{"formula": "β-gallium oxide", "case": "vacancy–S defect pair (V_Ga–S_O), with the Ga site 4-coordinated by O (⟨d⟩ = 1.84 Å) and the O site 3-coordinated by Ga (⟨d⟩ = 1.91 Å), net spin moment 1 μ_B at q = -2, 0 μ_B at q = -3", "xc": "HISS", "remark": "one charge is never the lowest (negative U); the host also self-traps holes; from an extrapolated curve; such barriers missed their lab check, and real ones can be far lower", "height of the crossing point above the initial-state minimum in the configuration coordinate diagram, hole capture at q = -3 [eV]": 1.89}